compound; space group; case; functional; remark; shortest O-Pd interatomic distance [Å]; O offset from the closest perfect-lattice Pd position (a vacancy) [Å]
palladium; Fm-3m, no. 225; O bound to a monovacancy, oxygen with 3 Pd in its first coordination shell; DFT (r2SCAN); run without spin, though r2SCAN would give the crystal moments; 1.98; 1.21